Calculated properties

At the PBE level, the point defect Sn_Ga in ordered Ga0.5Al0.5N (space group Pmc21) (sublattice concentration 1/8) (remark: doubtful: it includes the strain energy of another functional's geometry) shows a substitution energy of 3.26 eV. At the RPBE level, the point defect Ti_La in CuLaOSe (space group P4/nmm) (sublattice concentration 1/8) shows a net spin moment of the cell of 1 μB and a largest spin moment on one atom of 0.845 μB. At the PBEsol level, the point defect F_i⁰ in indium aluminum antimonide (In2AlSb3) (space group P3m1) (calculated in a cell of 24 atoms) shows a largest shift of a host atom of 0.588 Å. According to PBEsol, the point defect Te_Br (next to 4 Cu) in Cu3AgCl2Br2 (space group Pm) (12.5% Te-doped) has a lattice constant a of 6.544 Å, a lattice constant b of 3.894 Å, a lattice constant c of 6.882 Å, a mean distance from the doped site to its 4 nearest neighbours of 2.450 Å and a change in volume per atom of 0.990 %.